Computed values

| formula | space group | system | functional | remark | result |
|---|---|---|---|---|---|
| FeSi-type RuSi | P213 | - | LAK | - | volume 13.3 Å^3/atom |
| MgAu2SnS4 | I-4, no. 82 | - | PET-OMAD-S (machine-learned potential) | without LO-TO splitting | maximum zone-center phonon frequency (no LO-TO splitting) 334 cm-1 |
| InGaSSe | - | sheet, +2.4% uniaxial strain in its plane, at right angles to a shortest lattice vector | DFT-PBE | - | strain energy 2.600 meV/atom; uniaxial stress as force per unit width (positive for tension) 1.236 N/m |
| HgMg7Te8 | Pm, no. 6 | - | DFT-PBEsol | - | orientationally averaged effective hole mass (harmonic average) 0.372 m0 |